First-principles data

K2MnGeF6 [R-3], spins parallel; DFT (PBEsol); a-axis lattice constant 6.053 Å; lattice parameter c 14.55 Å; density 3.451 g/cm^3; ⟨dNN⟩ 2.225 Å
Pb2MgCdSn2Se6 [C2], -1% biaxial strain in the (010) plane; HSE06 hybrid DFT; a-axis lattice constant 7.242 Å; b 12.71 Å; lattice parameter c 7.244 Å; density 6.723 g/cm^3; ⟨dNN⟩ 2.837 Å; minimum first-shell coordination distance d_min of Se 2.744 Å
Au3Cd [I4/mmm, No. 139], -1% [110] uniaxial strain; r2SCAN meta-GGA; a-axis lattice constant 4.145 Å; lattice parameter c 8.416 Å; density 16.16 g/cm^3; ⟨dNN⟩ 2.914 Å; minimum first-shell coordination distance d_min of Cd 2.914 Å; distance from Cd to its farthest first-shell neighbor 2.953 Å
Si2CGe [Pmc21, No. 26], (100) in-plane biaxial strain of -1.5%; r2SCAN meta-GGA; a-axis lattice constant 3.461 Å; b 6.001 Å; lattice parameter c 5.637 Å; density 3.994 g/cm^3; ⟨dNN⟩ 2.021 Å; minimum first-shell coordination distance d_min of C 1.897 Å
MgZr2N [C2/m, No. 12]; r2SCAN meta-GGA; a-axis lattice constant 5.644 Å; b 3.306 Å; lattice parameter c 7.998 Å; density 5.096 g/cm^3; ⟨dNN⟩ 2.488 Å; β (conventional cell) 105.4 deg
Pt2Zn4AlSi [P-6m2, No. 187]; r2SCAN meta-GGA; a-axis lattice constant 4.186 Å; lattice parameter c 8.040 Å; density 9.619 g/cm^3; ⟨dNN⟩ 2.527 Å
Fe3Ni5 [P4/mmm], at 9 GPa; r2SCAN meta-GGA; a-axis lattice constant 2.466 Å; lattice parameter c 13.87 Å; density 9.073 g/cm^3; ⟨dNN⟩ 2.450 Å; minimum first-shell coordination distance d_min of Fe 2.463 Å; distance from Fe to its farthest first-shell neighbor 2.471 Å
Pb5Sn2Se7 [Immm], Immm order with 43% unlike pairs; r2SCAN meta-GGA; a-axis lattice constant 4.337 Å; b 6.138 Å; lattice parameter c 30.39 Å; density 7.499 g/cm^3; ⟨dNN⟩ 3.051 Å
Ga4In3P5As2 [R3m, No. 160]; r2SCAN meta-GGA; a-axis lattice constant 4.031 Å; lattice parameter c 69.49 Å; density 4.728 g/cm^3; ⟨dNN⟩ 2.423 Å; minimum first-shell coordination distance d_min of P 2.351 Å; distance from P to its farthest first-shell neighbor 2.556 Å
Ta3WAl12 [Immm, No. 71], (001) in-plane biaxial strain of +3%; r2SCAN meta-GGA; a-axis lattice constant 5.568 Å; b 8.688 Å; lattice parameter c 10.72 Å; density 6.724 g/cm^3; ⟨dNN⟩ 2.677 Å; minimum first-shell coordination distance d_min of Al 2.657 Å
RuAsSe [P21, No. 4]; HSE06 hybrid DFT; a-axis lattice constant 6.059 Å; b 6.056 Å; lattice parameter c 6.145 Å; density 8.156 g/cm^3; ⟨dNN⟩ 2.417 Å; β (conventional cell) 112.9 deg [expt.: RuAsSe (arsenopyrite type, P21/c): density 8.11 g/cm³ (298 K, X-ray density)]
Mo4S2Te3Se3 [Pm]; r2SCAN+rVV10; a-axis lattice constant 5.811 Å; b 3.357 Å; lattice parameter c 13.37 Å; density 6.798 g/cm^3; ⟨dNN⟩ 2.518 Å; β (conventional cell) 90.60 deg
DyCu2Si2 [I4/mmm, No. 139]; DFT (PBEsol); a-axis lattice constant 3.925 Å; lattice parameter c 9.934 Å; density 7.504 g/cm^3; ⟨dNN⟩ 2.482 Å [expt.: a = 3.965, c = 9.962 Å (ThCr2Si2 type, powder, 300 K, X-ray diffraction)]
Cd2FeHgTe4 [Pmm2], +0.75% uniaxial strain along [010]; HSE06 hybrid DFT; a-axis lattice constant 4.599 Å; b 9.243 Å; lattice parameter c 6.391 Å; density 6.061 g/cm^3; ⟨dNN⟩ 2.768 Å; minimum first-shell coordination distance d_min of Hg 2.839 Å
La5Y3Sb8 [R-3m, No. 166], (0001) in-plane biaxial strain of +0.75%; r2SCAN meta-GGA; a-axis lattice constant 9.169 Å; lattice parameter c 22.11 Å; density 5.989 g/cm^3; ⟨dNN⟩ 3.198 Å; minimum first-shell coordination distance d_min of La 3.225 Å; distance from La to its farthest first-shell neighbor 3.281 Å
Mo2Co [I4/mcm], -0.75% uniaxial strain along [110]; r2SCAN meta-GGA; a-axis lattice constant 5.891 Å; lattice parameter c 4.770 Å; density 10.06 g/cm^3; ⟨dNN⟩ 2.478 Å; minimum first-shell coordination distance d_min of Mo 2.516 Å; distance from Mo to its farthest first-shell neighbor 3.158 Å
ScGeTaO6 [P42nm, No. 102]; r2SCAN meta-GGA; a-axis lattice constant 4.656 Å; lattice parameter c 9.160 Å; density 6.599 g/cm^3; ⟨dNN⟩ 1.930 Å
RbSnBi [P63mc, No. 186]; r2SCAN meta-GGA; a-axis lattice constant 4.568 Å; lattice parameter c 13.67 Å; density 5.555 g/cm^3; ⟨dNN⟩ 3.255 Å
ZrRhAl5 [P4/mmm, No. 123]; r2SCAN meta-GGA; a-axis lattice constant 4.174 Å; lattice parameter c 6.754 Å; density 4.643 g/cm^3; ⟨dNN⟩ 2.609 Å
WO3 [P-421m]; DFT (PBEsol); a-axis lattice constant 7.600 Å; lattice parameter c 3.866 Å; density 6.896 g/cm^3; ⟨dNN⟩ 1.808 Å [expt.: WO3 (P21/c): density 7.16 g/cm³]
Fr4NaAg3S4 [C2/m]; r2SCAN meta-GGA; a-axis lattice constant 15.84 Å; b 7.228 Å; lattice parameter c 8.836 Å; density 5.300 g/cm^3; ⟨dNN⟩ 2.800 Å; β (conventional cell) 122.1 deg
Fe3Al2 [Fdd2, No. 43], (010) in-plane biaxial strain of -2.4%; DFT (PBEsol); a-axis lattice constant 8.351 Å; b 12.47 Å; lattice parameter c 4.494 Å; density 6.287 g/cm^3; ⟨dNN⟩ 2.425 Å; minimum first-shell coordination distance d_min of Al 2.431 Å
Ge6Se5Te [C2/m, No. 12], +0.5% [010] uniaxial strain; r2SCAN meta-GGA; a-axis lattice constant 17.63 Å; b 4.002 Å; lattice parameter c 8.262 Å; density 5.597 g/cm^3; ⟨dNN⟩ 2.683 Å; minimum first-shell coordination distance d_min of Ge 2.622 Å
RhNiP [P4/nmm]; DFT (PBEsol); a-axis lattice constant 3.464 Å; lattice parameter c 5.841 Å; density 9.126 g/cm^3; ⟨dNN⟩ 2.249 Å